- Ni8 W1 [I4/mmm]: r2SCAN+rVV10 lowest plasma frequency ωp along any direction 3.84 eV, free-carrier plasma frequency along the direction where it is highest 4.36 eV, a-axis plasma energy ħω_p 3.84 eV, intraband plasma frequency for b-axis polarisation 3.84 eV, unscreened plasma frequency along c 4.36 eV, rms Fermi velocity 2.59 10⁵ m/s
- Ag3 Se4 Te1 [Cmmm]: r2SCAN+rVV10 lowest plasma frequency ωp along any direction 4.25 eV, free-carrier plasma frequency along the direction where it is highest 4.40 eV, a-axis plasma energy ħω_p 4.40 eV, intraband plasma frequency for b-axis polarisation 4.25 eV, unscreened plasma frequency along c 4.27 eV, rms Fermi velocity 5.88 10⁵ m/s